First-principles data

DFT-LDA run on In4GeSb2Te [I-42m] finished: volume = 32.0 Å³/atom
r²SCAN+D3(BJ) run on Ruddlesden–Popper Sr4Ti3O10, -1% biaxial strain in the (001) plane finished: strain energy per atom = 2.793 meV/atom, average in-plane stress (tensile positive) = -3.657 GPa
GGA-PBEsol run on In7As2Sb5 [R3m] finished: B0 = 45 GPa
r²SCAN run on NaGeO6I [P312], -2% biaxial strain in the (0001) plane finished: lowest Γ-point phonon frequency excluding acoustic modes (imaginary reported as negative) = 166.8 cm-1